Calculated properties

compound; space group; theory; B_0 [GPa]
AuPd2In; P-3m1; PET-OMAD-S (machine-learned potential); 142
antiperovskite Ti3InC; Pm-3m; LDA; 172
Ga3P2N; I-4m2; PBEsol; 105
half-Heusler LiZnAs; F-43m; PBEsol; 60